- V₇CuBa₁₆F₄₈ [P-1]: r²SCAN+U volume 17 A^3/atom
- stannic selenite [P-3]: r²SCAN+rVV10 E_f -1.1 eV/atom